Computed values

| Formula | Case | Method | Remark | Relative energy with respect to the wurtzite phase [meV per formula unit] |
|---|---|---|---|---|
| lithium and hafnium co-doped AlN, rocksalt phase, at 8.33% and 16.7% of the cation sites, respectively | stress-free, Al36Hf8Li4N48 SQS supercell, one configuration | HSE06 on r2SCAN+rVV10 geometries | the same calculation in r2SCAN+rVV10 missed its lab check | 152.5 |
| zinc-blende-type ZnO alloyed with La, with cation-site fractions of 8.33% La and 4.17% compensating vacancies | stress-free, Zn42La4O48 SQS supercell, one configuration | GGA-PBEsol | not checked against measurements | 3.7 |
| ZnO, layered hexagonal, buckling suppressed by constraint, Y dopant on 4.17% and compensating V_cation on 2.08% of cation sites | stress-free, Zn45Y2O48 SQS supercell, one configuration | GGA-PBEsol | not checked against measurements | 123.3 |
| ZnO with dual cation substitution by Na (8.33%) and Sc (8.33%) in the layered-hexagonal (h-BN-type) phase, layers held planar | stress-free, Zn40Na4Sc4O48 SQS supercell, one configuration | GGA-PBEsol | not checked against measurements | 64.0 |
| vacancy-compensated Ca-doped zinc-blende AlN (6.25% of cation sites substituted, 2.08% of N sites vacant) | stress-free, Al45Ca3N47 SQS supercell, one configuration | r2SCAN+rVV10 | not checked against measurements | 58.9 |
| zinc and molybdenum co-doped GaN, rocksalt phase, at 25% and 8.33% of the cation sites, respectively | stress-free, Ga32Zn12Mo4N48 SQS supercell, one configuration | HSE06 on r2SCAN+rVV10 geometries | the same calculation in r2SCAN+rVV10 missed its lab check; an electronic state is unsure; a structure has almost no gap, so the k-mesh may be too coarse | 677.0 |
| sodium and aluminum co-doped ZnO, rocksalt phase, at 25% and 25% of the cation sites, respectively | stress-free, Zn24Na12Al12O48 SQS supercell, one configuration | GGA-PBEsol | the same calculation in r2SCAN+rVV10 missed its lab check | -18.9 |
| rock salt ZnS with Mg on 8.33% of the cation sites | stress-free, one quasi-random Zn44Mg4S48 cell | HSE06 on r2SCAN+rVV10 geometries | the same calculation in r2SCAN+rVV10 missed its lab check | 572.0 |
| GaN with dual cation substitution by Sr (12.5%) and Hf (12.5%) in the layered-hexagonal (h-BN-type) phase, layers held planar | stress-free, Ga36Sr6Hf6N48 SQS supercell, one configuration | LDA | not checked against measurements | 311.9 |
| zincblende BeO with 50% Mg cation substitution | stress-free, Be24Mg24O48 SQS supercell, one configuration | r²SCAN | not checked against measurements | 75.8 |
| zinc blende BeO with Zn on 33.3% of the cation sites | stress-free, one quasi-random Be32Zn16O48 cell | r2SCAN+rVV10 | not checked against measurements | -0.5 |
| zinc blende ZnO with Co on 4.17% of the cation sites | stress-free, one quasi-random Zn46Co2O48 cell | HSE06 on r2SCAN+rVV10 geometries | not checked against measurements; a structure has almost no gap, so the k-mesh may be too coarse | 22.7 |
| zinc blende GaN with Cr on 16.7% of the cation sites | stress-free, one quasi-random Ga40Cr8N48 cell | LDA | not checked against measurements; a structure has almost no gap, so the k-mesh may be too coarse | -23.3 |
| Al0.75Sc0.25N:Si,C (layered hexagonal, planarity enforced, Si = 4.17% of cations, C = 4.17% of anions) | stress-free, Al34Sc12Si2C2N46 SQS supercell, one configuration | GGA-PBEsol | not checked against measurements | 101.7 |
| Zr-substituted ZnO in the rocksalt structure (cation-site occupancy: 4.17% Zr, 4.17% compensating vacancies) | stress-free, Zn44Zr2O48 SQS supercell, one configuration | r2SCAN+rVV10 | this method missed its lab check | 74.2 |
| zinc blende Al0.67Sc0.33N with As on 8.33% of the anion sites | stress-free, Al32Sc16N44As4 SQS supercell, one configuration | r²SCAN | not checked against measurements | 103.6 |